Simulation summary

formula, symmetry, method, result
Cu2NiAlSe4, I-4, DFT (r2SCAN), cell volume per atom 20.9 Å^3/atom
lithium hexafluorotitanate (Li2TiF6), P-31c, hybrid DFT (HSE06), calculated electronic band gap 7.12 eV
Cu3O2F2, P2_1/c, r2SCAN+U+rVV10, E(lowest non-altermagnetic order) − E(lowest altermagnetic order) -4.1 meV per magnetic atom
ScSb3Te6, C2/m, r2SCAN+rVV10, cell volume per atom 32.4 Å^3/atom
RuCuZn2, Fm-3m, DFT (r2SCAN), bulk modulus B_0 173 GPa
Ti4CO4, P-3, r2SCAN+rVV10, E_f -2.66 eV/atom
AlTaWO7, C2/m, r2SCAN+rVV10, net magnetic moment μ 0.00 μ_B/atom
TaNi3CuZn2Al, P4/nmm, DFT (r2SCAN), bulk modulus B_0 172 GPa